DFT results

[HSE06//r²SCAN+rVV10] single Mo atom adsorbed on monolayer 1T-SnS2 (remark: the same calculation in r2SCAN+rVV10 missed its lab check on barriers; assumes that the spin changes freely along the path): ΔE_hop, easy direction = 1.455 eV
[r²SCAN+rVV10] isolated Pb adatom on Cl-covered Si(111) (Cl bound 1:1 to the top-layer Si atoms) (remark: this method missed its lab check on barriers; may depend on the cell and k-mesh): ΔE_hop, easy direction = 0.308 eV
[RPBE] single Na adatom on the Fe(100) surface (remark: the same calculation in r2SCAN+rVV10 missed its lab check on barriers): ΔE_hop, easy direction = 0.070 eV
[r²SCAN+rVV10] single Ti adatom on the Ru(10-10) surface (remark: this method missed its lab check on barriers; the slab's magnetism may be an artefact): ΔE_hop, easy direction = 0.121 eV, hopping barrier in the direction with the second-lowest diffusion barrier = 1.057 eV
[r²SCAN+rVV10] single C adatom on the Ag(110) surface (remark: this method missed its lab check on barriers; the adatom is metastable, as it's lower once it enters or rearranges the surface): ΔE_hop, easy direction = 0.215 eV
[DFT (PBEsol)] single Ta adatom on the Au(111) surface (remark: the same calculation in r2SCAN+rVV10 missed its lab check on barriers; the adatom is metastable, as it's lower once it enters or rearranges the surface): ΔE_hop, easy direction = 0.097 eV, exchange-mechanism migration barrier of the adatom at the surface = 0.278 eV
[RPBE] single Pd adatom on the Ir(111) surface (remark: the same calculation in r2SCAN+rVV10 missed its lab check on barriers): ΔE_hop, easy direction = 0.163 eV
[HSE06//r²SCAN+rVV10] a single Ni adatom on monolayer MoSe2 (remark: the same calculation in r2SCAN+rVV10 missed its lab check on barriers): ΔE_hop, easy direction = 0.889 eV